DFT results

Q: What does r²SCAN give for Li2VBeH6 [P21]?
A: The enthalpy of formation is -0.28 eV/atom.

Task: estimate the r²SCAN+rVV10 result for cesium magnesium titanium oxide (Cs$_{2}$MgTi$_{5}$O$_{12}$) [C2].
Answer: shear modulus G 37 GPa and Young's modulus 97 GPa

Task: estimate the r²SCAN result for Cr2WMoO8 [C2].
Answer: computed E$_{g}$ 0.56 eV

Task: estimate the r²SCAN result for Pr$_{3}$Pt$_{3}$Bi$_{4}$ intermetallic [I$\bar{4}$3d].
Answer: shear modulus G 22 GPa and Young's modulus 60 GPa